DFT results

compound  symmetry  system  theory  remark  volume [Å³ per atom]
MgCdO2  R-3m  -1% biaxial strain in the (0001) plane  PET-OMat-S (machine-learned potential)  -  11.5
Mo7Nb  P4/mmm, No. 123  -  HSE06  -  15.7
Hg3Mn5S8  P3m1, No. 156  -  PBEsol  not the ground state  22.7
Al3CuSb2Te2  P-4m2, No. 115  -  SOGGA  -  27.8